First-principles data

Task: estimate the PBE+D3(BJ) result for AlB3N4 (Imm2) (at 4.5 GPa) (remark: doubtful).
Answer: hole effective mass (harmonic mean over directions) 1.168 mₑ

Q: What does MACE-MPA-0 (machine-learned potential) give for AuAg7InGa (Pm)?
A: The lowest Γ-point phonon frequency excluding acoustic modes (imaginary reported as negative) is 29.50 cm^-1.